TaCo2Al in Fm-3m, Cr substituting for Al, 1 in 8 by BEEF-vdW (remark: doubtful: it includes the strain energy of another functional's geometry) => energy of substitution 1.70 eV
Co3Zn2Ge2 in #166, Pd_Co (11-fold site), 1 in 12 by r2SCAN meta-GGA => energy of substitution -0.60 eV
Ti2RuNiGe2 in #31, Si_Ge (next to 1 Ni, 3 Ru and 5 Ti), 1 in 8 by r2SCAN meta-GGA => energy of substitution -0.75 eV
L12 TiAl3, Si_Al, 1 in 48 by HSE06 hybrid DFT (remark: doubtful: it includes the strain energy of another functional's geometry) => energy of substitution 0.52 eV
Sr2Ca3LaTe6 in #12, Ba_Sr, 1 in 6 by SG4 (remark: doubtful: it includes the strain energy of another functional's geometry) => energy of substitution 0.00 eV
AgCu2PS4 in #31, Cd_Ag, 1 in 4 by r2SCAN meta-GGA => energy of substitution 0.61 eV
K2NaZnF6 in I4/m, Rb substituting for K, 1 in 6 by DFT-LDA (remark: doubtful: it includes the strain energy of another functional's geometry) => energy of substitution -0.06 eV
NiIn2GeO6 in #146, Ga_Ge, 1 in 4 by GGA-PBEsol => energy of substitution 0.24 eV
ordered SrMg0.25Zn0.75 in #25, La_Sr (next to 2 Mg and 5 Zn), 1 in 16 by GGA-PBEsol => energy of substitution 0.18 eV
Ta4N5 in #87, C_N (4-fold site), 1 in 20 by optPBE-vdW => energy of substitution 1.54 eV
TaPd2 in Immm, In substituting for Ta, 1 in 9 by GGA-PBEsol => energy of substitution 0.64 eV
MgCdSSe in #156, As_S (next to 3 Cd and 1 Mg), 1 in 8 by r²SCAN+D4 (remark: doubtful: it includes the strain energy of another functional's geometry) => energy of substitution 2.89 eV
Y2Cu4SnGe3 in #21, Zn_Cu (site 3 of 3), 1 in 12 by HSE06 hybrid DFT => energy of substitution 0.33 eV
alpha-CaF2, Te_Ca, 1 in 8 by r2SCAN meta-GGA => energy of substitution 10.33 eV
CoAl5 in #164, Ge_Al (site 2 of 3), 1 in 20 by rVV10 => energy of substitution 0.63 eV
Pb7S2Se3Te2 in #2, I_Se (site 1 of 2), 1 in 6 by r2SCAN meta-GGA => energy of substitution 0.65 eV
Rh7Sn in #225, Pb_Sn, 1 in 4 by WC (remark: doubtful: it includes the strain energy of another functional's geometry) => energy of substitution 1.61 eV
KNa2SbCl6 in #146, Mg_Na (site 1 of 2), 1 in 8 by HSE06 hybrid DFT => energy of substitution 1.36 eV
Sc2HfN3 in #164, C_N (next to 3 Hf and 3 Sc), 1 in 12 by DFT-LDA (remark: doubtful: it includes the strain energy of another functional's geometry) => energy of substitution 2.90 eV
Ca2Au9Sn in #12, Pd_Au (6-fold site), 1 in 27 by HSE06 hybrid DFT => energy of substitution -0.54 eV
MgNi2SbO6 in #146, Cd_Ni (site 2 of 2), 1 in 8 by GGA-PBEsol => energy of substitution -0.15 eV
ordered Hf0.5Zr1.5N in #65, Sn_Hf, 1 in 4 by optB88-vdW (remark: doubtful: it includes the strain energy of another functional's geometry) => energy of substitution 2.80 eV
GaAlPSb in #6, Se_Sb (site 2 of 2), 1 in 8 by HSE06 hybrid DFT (remark: doubtful: it includes the strain energy of another functional's geometry) => energy of substitution 0.10 eV
CdBi2 in #98, Ag_Cd, 1 in 8 by r2SCAN meta-GGA => energy of substitution 0.81 eV